crystal	symmetry	theory	result
MnFe2CoB2	Cm	PBEsol	density of states within about 0.2 eV of the Fermi energy 0.716 states/eV per atom; spin polarisation near the Fermi level 2.68 %; largest single-site spin moment (m_max) 1.764 μ_B
C₄W₃Zr	R3̄m	vdW-DF	density of states within about 0.2 eV of the Fermi energy 0.464 states/eV per atom
PdPtSi₂	Pmn2₁	PW91	density of states within about 0.2 eV of the Fermi energy 0.233 states/eV per atom
AlAsErMn₂	I4mm	r2SCAN	density of states within about 0.2 eV of the Fermi energy 1.373 states/eV per atom; spin polarisation near the Fermi level -65.57 %; largest single-site spin moment (m_max) 2.698 μ_B